First-principles data

formula & case & method & remark & result \\
\hline
hydroxylated monoclinic HfO$_2$(-111) slab carrying 2.3 bridging and 2.3 terminal OH groups per square nanometer & band of the O-H stretch of hydrogen-bonded OH bonded to two Hf (the lower in wavenumber of 2 such; one mode per cell) at the reacting site after the step O-H* + MoO2Cl2 → O-MoO2Cl* + HCl, simulation cell of 1.3 nm² & rev-vdW-DF2 & such values missed their lab check in r2SCAN+rVV10; the product may have lower forms & ν̃_harm 3065 cm^-1 \\
clean 2×1-reconstructed Si(001) surface & band of the Si-H stretch of SiH2 bonded to C and Si (2 modes per cell) at the reacting site after the step SiH3CH3(g) → SiH2CH3* + H* (at the two atoms of one dimer (bare Si and bare Si)), simulation cell of 2.4 nm² & r2SCAN+rVV10 & the product may have lower forms & intensity-weighted average harmonic wavenumber 2175 cm^-1; anharmonic vibrational frequency in the Morse approximation 2096 cm^-1; harmonic frequency ω of the deuterated analog (D for H) 1563 cm^-1 \\
(101) surface of α-cristobalite SiO$_2$ with 4.9 NH$_2$ groups per nm² & band of the antisymmetric C-H stretch of CH3 bonded to Si (6 modes per cell) at the reacting site after the step N-H* + SiMe3(NMe2) → N-SiMe3* + HNMe2, simulation cell of 1.6 nm² & r2SCAN+rVV10 & such values missed their lab check in r2SCAN+rVV10; one of several forms of this termination; the product may have lower forms & intensity-weighted average harmonic wavenumber 3095 cm^-1; anharmonic vibrational frequency in the Morse approximation 2968 cm^-1; harmonic frequency ω of the deuterated analog (D for H) 2289 cm^-1 \\
(0001)-oriented β-Si$_3$N$_4$ with 6.0 NH$_2$ and 6.0 NH surface species per nm² & band of the scissor of NH2 bonded to two Si (one mode per cell) at the reacting site before the step N-MoF5* + N2H4 → N-MoF4(NHNH2)* + HF (earlier: MoF6 binds at N-H and loses F as HF; one surface proton had also moved), simulation cell of 1.5 nm² & r2SCAN+rVV10 & such values missed their lab check in r2SCAN+rVV10 & ν̃_harm 1585 cm^-1; harmonic frequency ω of the deuterated analog (D for H) 1153 cm^-1 \\